With r2SCAN meta-GGA, we obtain for an O vacancy filled by one H in amorphous In-Ga-Zn oxide, In:Ga:Zn atomic ratio 4:2:3 (q = +1, H–Ga = 1.63 Å, H–In = 2.00 Å, nearest O at 2.80 Å from H) (remark: a learned potential made the glass; this method's wavenumbers just missed their lab check) a highest harmonic vibrational frequency of H of 1703 cm^-1 and a Bader charge of H of -0.45 e. Calculations on the reaction Hf(NMe2)4 → Hf(NMe2)3* + NMe2* (Hf(NMe2)4 = tetrakis(dimethylamido)hafnium) at a full inhibitor layer of aniline (bound by aniline → C6H6N* + ½ H2; 1.9 per nm²) on bare Ru(0001) (1.57 nm² cell) with r2SCAN+rVV10 (remark: not checked against measurements) yield an E(adsorbed products) − E(separated reactants) of -1.33 eV. With rev-vdW-DF2, we obtain for the SiH2Cl2 adsorbate on Mo(110) (remark: this method missed its lab check on binding energies; some starts fell apart, so it may be short-lived) a harmonic ΔG_ads at 200 °C, 10 Pa of -1.36 eV, a harmonic ΔG_ads at 300 °C, 10 Pa of -1.11 eV and a harmonic ΔG_ads at 400 °C, 10 Pa of -0.86 eV. Calculations on monoclinic ZrO2 of space group P21/c doped with La (6.25% of cation sites) and Ce (3.12% of cation sites), compensated by vacancies on 1.56% of O sites (fully relaxed, single Zr29La2CeO63 SQS) with HSE06 hybrid DFT (remark: not checked against measurements) yield a calculated band gap Eg (counting any defect levels) of 3.79 eV. Calculations on the CH3 adsorption complex on fully NH-terminated TiN(111), the NH sitting in the following N layer positions (coverage 1.08 per nm², reacted: CH4 (with H from the surface, unbound)) with r2SCAN+rVV10 (remark: not checked against measurements; an idealized termination; other products may be lower) yield a ΔE_ads, reactive, from the gas phase (exothermic < 0) of -1.95 eV. With harmonic transition-state theory on rev-vdW-DF2, we obtain for the reaction SiClF2* → SiF2* + Cl* on Ru/Si-terminated CsCl-type RuSi(110) (remark: this method missed its lab check on barriers) a log₁₀ of the forward rate constant kf (s⁻¹) at 200 °C of 4.9, a log₁₀ of the forward rate constant kf (s⁻¹) at 300 °C of 6.2, a log₁₀ of the forward rate constant kf (s⁻¹) at 400 °C of 7.2 and a 300 °C reverse rate constant per site at unit coverages, log10(k/s⁻¹) of 9.7. Calculations on an O–H defect pair (O_C–H_i) in 4H-silicon carbide (most stable geometry for each charge state) with HSE06 hybrid DFT (remark: not checked against measurements) yield a lowest principal value of the elastic dipole tensor for q = -1, EF = E_VBM (positive = expansive) of -7.5 eV, a middle eigenvalue of the elastic dipole tensor, charge state -1, EF at the valence band maximum (positive for lattice expansion) of 4.8 eV and a highest principal component of the elastic dipole tensor, P_max (charge state -1, Fermi level at the valence band maximum, positive for expansion of the host) of 23.5 eV. With r2SCAN+rVV10, we obtain for MoOCl4 adsorbed on a full inhibitor layer of bis(dimethylamino)dimethylsilane (bound by SiMe2(NMe2)2 + H* → SiC4H12N* + C2H7N; 2.1 per nm²), less one molecule per cell, on amorphous SiO2 with 4.1 OH per nm² (1.45 nm² cell) (remark: one patch of a glass that a learned potential made; the adsorbed precursor is ionized, so this holds only at about one per cell; the reference layer relaxed to a lower form; the slab has a lower form) a minimum Cl(molecule)–H(surface) distance of 2.18 Å, a height of the precursor Mo atom above the topmost heavy atom of the undisturbed layer of -1.0 Å and a Bader charge of the adsorbate of -0.50 e. Calculations on an O atom (bonded to 3 Ga; 3.19 Å from the defect) at interstitial H (charge -1; as a hydroxyl; nearest metals Ga at 2.6 Å, Ga at 2.6 Å, In at 2.8 Å, Ga at 3.1 Å and Ga at 3.1 Å) in amorphous ternary oxide containing indium and gallium in a mole ratio of 1 to 5 with HSE06 on r2SCAN geometries (remark: such values missed their lab check; a learned potential made the glass; metals trap two of the electrons, and in HSE06 such forms are almost never as stable as charge +1) yield a C_Q(¹⁷O) of 5.48 MHz. With RPBE//r2SCAN+rVV10, we obtain for the reaction Mg(C5H5)2(g) + H* → MgC5H5* + C5H6(g) (exchange with a surface group; the molecule's C atom bonds to the surface group's H atom, and the rest of the molecule stays on the surface) at a surface Al atom on H-covered AlN(0001) (H on three top atoms in four, 1.00 nm² cell) (remark: not checked against measurements; the product isn't quite the equation's) an Eb,rev referenced to the adsorbed products of 2.54 eV. With harmonic transition-state theory on RPBE//rev-vdW-DF2, we obtain for the reaction Al(hfac)Cl2* → AlCl2* + hfac* on Al-terminated θ-CuAl2(001) (hfac: hexafluoroacetylacetonate) (remark: DFT didn't follow the whole path) a log₁₀ of the forward rate constant kf (s⁻¹) at 200 °C of 6.4, a log₁₀ of the forward rate constant kf (s⁻¹) at 300 °C of 7.7, a log₁₀ of the forward rate constant kf (s⁻¹) at 400 °C of 8.6 and a log10 of the probability of reaction per surface impingement from the gas at 300 °C of -4.7. Calculations on the AsGaIn≡As• defect near the interface of Al2O3 on As-ended In0.5Ga0.5As(001) (1.3 Å into the In0.5Ga0.5As from interface 1, the upper As-terminated (001) face of In0.5Ga0.5As against Al2O3, total charge 0, reaction: As-H → bare As + H in a nearby bond) with HSE06 + transition-state theory with a kT/h prefactor (remark: one path at one site in one model; the bonds that change differ from those named; a higher saddle may be missing; not checked against measurements) yield a log10 of the ZPE-corrected forward rate constant in s⁻¹ at 125 °C of -2.2, a log10 of the ZPE-corrected forward rate constant in s⁻¹ at 400 °C of 4.2, a log10(k_reverse [s⁻¹]) at 125 °C, incl. ZPE of 3.5 and a log10(k_reverse [s⁻¹]) at 400 °C, incl. ZPE of 7.6. Calculations on a free-standing (010) film of 4 cation layers cut from polar orthorhombic (Pca21) Hf0.5Zr0.5O2 (polar axis c, Hf and Zr in alternate planes, with 2 H2O taken up on each face per 27 Å² cell) with r2SCAN+rVV10 (remark: this method missed its lab check) yield a surface energy σ (mean of both faces, relative to the crystal and free H2O at 0 K) of -0.10 J m⁻² and an E_ads per H2O on the clean slab (negative if exothermic) of -1.891 eV. With transition-state theory on r2SCAN on r2SCAN+rVV10 geometries, we obtain for one CH4 molecule in Si44N62H26 supercell representing amorphous SiN:H with 20 at% H (remark: not checked against measurements; the glass is a bond-switching model; uncertain by an order of magnitude or more; a real film may be far more permeable) a decadic logarithm of the gas permeability coefficient in mol/(m s Pa), low-concentration limit, 25 °C, median of 5 model cells of -88.2, a decadic logarithm of the gas permeability coefficient in mol/(m s Pa), low-concentration limit, 200 °C, median of 5 model cells of -61.5 and a decadic logarithm of the gas permeability coefficient in mol/(m s Pa), low-concentration limit, 400 °C, median of 5 model cells of -47.9. With r2SCAN meta-GGA, we obtain for an O atom (bonded to 1 In, 1 Ga and 2 Zn; 2.99 Å from the defect) at an O vacancy (charge +2; the missing O was bonded to 1 In, 1 Ga and 2 Zn; nearest metals In at 2.3 Å, Zn at 2.4 Å, Zn at 2.5 Å, Ga at 2.8 Å and Zn at 3.4 Å) in reduced-density amorphous InGaZnO4 (ρ = 5.24 g cm⁻³) (remark: such values missed their lab check; a learned potential made the glass) a C_Q(¹⁷O) of 4.08 MHz and a η (EFG) of 0.19. With r2SCAN-D4//ωB97X-D3(BJ), we obtain for the formation of the Co(CO)2⁺/F⁻ ion pair in electron collisions with free CoF(CO)2 molecules (remark: not checked against measurements) a thermochemical reaction threshold ΔE(0 K) of 8.76 eV. With r2SCAN+rVV10, we obtain for the band of the antisymmetric N-H stretch of hydrogen-bonded NH2 bonded to Si (one mode per cell) at the reacting site after the step N-H* + Hf(NEtMe)4 → N-Hf(NEtMe)3* + HNEtMe on β-Si3N4(0001) with NH2 and NH coverages of 6.0 and 6.0 nm⁻² (lateral cell size 1.5 nm²) (remark: not checked against measurements; the product may have lower forms) a per-cell infrared absorption intensity for light polarized normal to the surface of 18 km/mol. With HSE06 hybrid DFT, we obtain for the Σ51 (551)[1-10] symmetric tilt grain boundary in diamond-cubic C (remark: from thin grains and few k-points, so it can be tenths of an eV off) a calculated electronic band gap of 4.69 eV, a highest occupied level relative to the bulk VBM of -0.03 eV and a lowest unoccupied state relative to the bulk CB minimum of -0.70 eV. Calculations on Sc-substituted polar orthorhombic Hf0.5Zr0.5O2 with Sc on 6.25% of cation sites and 1.56% of the O sites vacant to compensate it (ε = +1% (biaxial), (111) film, Hf15Zr15Sc2O63 SQS supercell, uniform P reversal, oxygen moving across the cation planes via a Pbcm structure) with DFT-LDA (remark: the same calculation in r2SCAN+rVV10 missed its lab check; real films switch at far lower fields) yield a theoretical intrinsic coercivity from the steepest slope of the polarization-reversal path, forward of 18.7 MV/cm and an ideal coercive field from the steepest point of the switching energy profile, backward of 18.4 MV/cm. With transition-state theory with Eckart tunneling on ωB97M-V//ωB97X-D3(BJ), we obtain for the metathesis reaction Al(C2H5)3 + Si2H6 → AlH(C2H5)2 + CH3CH2SiH2SiH3 in the gas phase (remark: not checked against measurements) a log10 of the bimolecular rate constant in cm³/(molecule·s) at 100 °C (high-pressure limit) of -27.4, a log10 of the bimolecular rate constant in cm³/(molecule·s) at 200 °C (high-pressure limit) of -24.9, a log10 of the bimolecular rate constant in cm³/(molecule·s) at 300 °C (high-pressure limit) of -23.2 and a log10 of the bimolecular rate constant in cm³/(molecule·s) at 400 °C (high-pressure limit) of -21.9. With r2SCAN+rVV10, we obtain for the ligand transfer F* + Si(CH3)4 → CH3* + SiF(CH3)3, which hands CH3 to a top Hf atom (originally bonded to 5 F and 3 O) on F-covered monoclinic HfO2(-111), 18.3 F atoms/nm² (lateral cell area of 1.31 nm²) (remark: the starting site has a lower form; the surface is metastable, as it has a lower form) a ZPE correction to the adsorption energy before reaction of 0.04 eV. Calculations on Ni_2/ML-WSe2 (ML = monolayer) (energetically preferred flat adsorption geometry) with r2SCAN+rVV10 (remark: an atom lies within the surface; the flat form isn't level) yield a shortest Ni-Ni distance in the cluster of 2.41 Å, a nearest-neighbor distance to a surface Se atom of 2.21 Å, a cluster charge by Bader (QTAIM) partitioning of 0.02 e, a net Hirshfeld spin moment of the cluster of 0.0 Bohr magnetons and an E_adh, frozen free-cluster reference (positive = bound) of 3.41 eV. Calculations on the gas-phase dissociative electron attachment e⁻ + Zr(OMe)3(SMe) → Zr(OMe)3 + SMe⁻ with r2SCAN-D4//ωB97X-D3(BJ) (remark: not checked against measurements) yield a thermochemical reaction threshold ΔE(0 K) of 1.85 eV. With r2SCAN meta-GGA, we obtain for a single F-for-O substitution in an amorphous oxide with cation composition In:Ga:Zn = 2:1:2 (at an O site with original Zn–O bonds of 1.93 and 1.93 Å and In–O bonds of 2.16 and 2.22 Å) (remark: a learned potential made the glass; not checked against measurements; one site in one model; in a larger cell the conduction band may take its electrons; includes a lasting rearrangement of the glass) a transition level (-/+) below Ec of -1.07 eV. With HSE06 hybrid DFT, we obtain for an O–vacancy defect pair (O_N–V_Si) in sinoite (disilicon dinitride oxide) (most stable geometry for each charge state) (remark: the supercell may bias an open shell's anisotropy; not checked against measurements) a dE_f/dε for biaxial strain in the (001) plane, tension positive, q = 0 of 73 meV/% and a strain derivative of the defect formation energy under uniaxial tension along [100], charge state 0 of 41 meV/%. Calculations on GaCl3 adsorption on clean P6_3mc ZnO(10-10) (intact molecule, surface coverage 0.75 nm^-2) with r2SCAN+rVV10 yield an E_def,surf of 1.73 eV, an adsorbate preparation energy of 1.98 eV, an adsorbate-surface interaction energy relative to the deformed fragments of -6.82 eV, a nonlocal dispersion contribution to the adsorption energy of -0.48 eV, a ZPE change on adsorption of 0.03 eV and a maximum adsorbate vibrational wavenumber (harmonic approximation) of 332 cm^-1. Calculations on cyclo[CCHCHCHCH](ads) → CHCHCHCHC(ads) on W(110) with rev-vdW-DF2 yield a length of the breaking C-C bond at the TS of 1.94 Å, a TS imaginary mode frequency with a frozen slab (absolute value) of 349 cm^-1, a Bader charge on the adsorbate in the transition state (net) of -1.51 e and a zero-point vibrational energy correction to the forward reaction barrier of -0.08 eV. Calculations on gaseous GeMe(OMe)3⁻ (doublet, anion of: trimethoxy(methyl)germane) with ωB97X-D3(BJ) (remark: the ion is at best metastable) yield a lowest Hirshfeld spin population on any one OMe ligand of 0.03 and a highest Hirshfeld spin population among the individual methoxo ligands of 0.19. With TASK, we obtain for an O vacancy with added H near the interface of amorphous Al2O3 on amorphous InGaZnO4 (1.6 Å into the amorphous InGaZnO4 from interface 2) (remark: one site in one model; shallow levels aren't counted; the passivant doesn't stay bonded at the defect; includes a wider rearrangement of the stack; its depth differs with its charge) a preferred charge state for a Fermi level at the valence band top of amorphous InGaZnO4 of 3 e and a defect charge state with the Fermi level at the conduction band edge of amorphous InGaZnO4 of 1 e. With r2SCAN molecular dynamics, we obtain for the recoil ejection of GeCl from the surface of Cl/Si0.5Ge0.5(100)-(2×1) at a coverage of 1 Cl per dimer atom (kick along the outward normal to the group GeCl as a whole, which has 1 Ge-Ge and 2 Ge-Si bonds to the surface and whose Ge lies 2.07 Å below the highest atom, 1.22 nm² cell at 0 K, one trajectory after a recoil of 7.664 eV) a potential energy change at 156.27 fs of 5.57 eV and a potential energy change at 192.04 fs of 5.77 eV. Calculations on randomly placed Al vacancies in Mo3Al (space group Pm-3n) (12.0 per 100 lattice sites, or 48% of the Al sites, atoms at rest, averaged over directions) with PBEsol + Kubo-Greenwood (remark: not checked against measurements) yield a ρ_res of 89.3 μΩ-cm and a residual resistivity per unit defect concentration of 7.5 μΩ cm per % of sites. Calculations on Rh on Al's site in α-Al2O3 (space group R-3c) (net spin 2 μB at charge -2 and 1 μB at charge -3) with r2SCAN meta-GGA (remark: one charge is never the lowest (negative U)) yield a mass-weighted displacement ΔQ between charge states -2 and -3 of 7.85 amu^½ Å and a maximum atomic displacement between charge states -2 and -3 of 0.85 Å.